DFT results

formula	space group	case	theory	result	lab value
trigonal BaBiPtO6	#149	-	r²SCAN	states at Fermi level with spin-orbit coupling 0.53 per eV per atom	-
V3C	Pnma	-	r²SCAN	energy of formation -0.38 eV/atom	-
monoclinic KCa2YBr8	#10	-	r2SCAN+rVV10	calculated band gap 4.39 eV	-
rhombohedral Rb3La3NpO8	#166	-	r²SCAN	electron density of states mass 4.5 m_e; effective density of conduction states at 300 K 2.4e+20 per cm³; distance to the next conduction band of its spin 0.02 eV; distance to the conduction bottom of the other spin 0.40 eV; hole mass 22 m_e; hole density of states mass 16 m_e	-
orthorhombic Ba2PuO3N	#71	-	r²SCAN	electron mass (along b) 6.3 m_e; electron mass (along a) 6.7 m_e; electron mass (along c) 9.3 m_e	-
Na3Sc(BO3)2	P21/c	-	r²SCAN	mean electron mass 0.65 m_e	-
Mg4Rh3Pd	I4/mmm	-	r²SCAN	permittivity at 633 nm (ε1) -7.6; permittivity at 633 nm (ε2) 16	-
orthorhombic Zr6NiIr5	#71	193Ir Mössbauer spectrum	r²SCAN	mean isomer shift against Ir metal 1.56 mm/s	-
monoclinic Cs2WBr4F2	#12	-	HSE	sizes of the largest moments within atomic spheres (W) 0.85 μB	-
orthorhombic Ag3CrCl8	#21	-	r2SCAN+U+rVV10	magnetisation 0.071 T; spin polarisation at Fermi level 53 %	-
cubic rubidium borohydride	#216	-	r²SCAN	energy above hull 0.0 meV/atom; cohesive energy 3.16 eV/atom; density 2.00 g/cm³	RbBH4 (cubic, Fm-3m): density = 1.92 g/cm³
tetragonal Sc2FePtC	#123	-	r²SCAN	permittivity at 633 nm (ε1) 2.5; permittivity at 633 nm (ε2) 14	-
tetragonal Ti2PdAl	#123	-	r²SCAN	mean Bader charge (Ti) 1.02 e; mean Bader charge (Pd) -2.14 e; mean Bader charge (Al) 0.10 e	-
Y4CNS2	P-3m1	-	r²SCAN	permittivity at 633 nm (ε1) 7.8; permittivity at 633 nm (ε2) 4.5	-
trigonal Rb3Hg2MnCl9	#164	-	r2SCAN+U+rVV10	energy above hull 31 meV/atom; density 4.13 g/cm³; formation energy with spin-orbit coupling -1.547 eV/atom	-
Hf3ZrCo	Cmmm	-	r²SCAN	permittivity at 633 nm (ε1) 0.32; permittivity at 633 nm (ε2) 23	-
cubic DyH2 (dysprosium dihydride)	#225	-	r²SCAN	mean interband ε2 from 800 to 2500 nm 0.00	-
monoclinic K2AgCeBr6	#14	-	r2SCAN+U	nearest neighbours (Ag–Br) 2.85 Å; nearest neighbours (Ce–Br) 2.91 Å; nearest neighbours (K–Br) 3.30 Å	-
orthorhombic Ba7Ge3N2	#65	-	r²SCAN	absorption of a small sphere in water (400 to 700 nm) 15 μm²/μm³; absorption of a small sphere in water (700 to 1350 nm) 4.0 μm²/μm³	-
orthorhombic Sr2CoO4	#64	-	r2SCAN+U	volume 13.1 Å³/atom	-
tetragonal ScMnCoGe2	#119	-	r²SCAN	magnetisation 0.60 T; spin polarisation at Fermi level 36 %	-
orthorhombic W3Mn3B4	#38	-	r²SCAN	states at Fermi level with spin-orbit coupling 0.30 per eV per atom; cohesive energy with spin-orbit coupling 6.12 eV/atom	-
cubic Sr4Nb3MoO12	#229	-	r2SCAN+U	reflectance (450 nm) 28 %; reflectance (550 nm) 26 %; reflectance (633 nm) 13 %; reflectance (650 nm) 11 %	-
orthorhombic PtIn3	#62	-	r²SCAN	permittivity at 633 nm (ε1) -14; permittivity at 633 nm (ε2) 29	-